Simulation summary

SrBeP4O12 in C2, #5 | HSE | formation energy: -2.49 eV/atom
HfCd in Pm-3m | r²SCAN | density: 11.62 g/cm³ | energy above competing phases: 137 meV/atom | cohesive energy: 3.67 eV/atom | states at Fermi level: 0.25 per eV per atom
CeMg5Ru4 in P4/m | r²SCAN | magnetic moment: 0.00 μB/atom
BaMg2V2O8 in R-3 | r2SCAN+rVV10 | formation energy: -3.00 eV/atom
Ca2BN2Cl in Pnma, #62 | GGA-PBEsol | magnetic moment: 0.00 μB/atom
cubic GaMo4Se8 | r²SCAN | density: 6.69 g/cm³ | energy above competing phases: 13 meV/atom | cohesive energy: 4.21 eV/atom
Hg2ZnF6 in R-3, #148 | HSE | computed least direct gap: 3.80 eV | density: 6.94 g/cm³ | energy above competing phases: 80 meV/atom
MoO(OH)2·H2O in Pc, #7 | r2SCAN+U+rVV10 | density: 3.80 g/cm³ | energy above competing phases: 94 meV/atom
IrVO4 in I41md | r²SCAN | magnetisation: 0.00 T
NbO2 in P21/c, #14 | r2SCAN+D4 | density: 5.93 g/cm³ | energy above competing phases: -44 meV/atom [expt.: NbO2 (tetragonal, I41/a): density = 5.9 g/cm³ (theoretical density)]
LiZn3 in Pm-3m, #221 | r²SCAN | formation energy: -0.12 eV/atom
Ca2NiFeO6 in P21/c, #14 | r²SCAN | volume: 10.2 Å³/atom